Pb replacing Al in AlLaO3 (I4/mcm) (substitution level 1/8) was studied in SevenNet-0 (machine-learned potential), where its ΔE_sub equals 8.4 eV.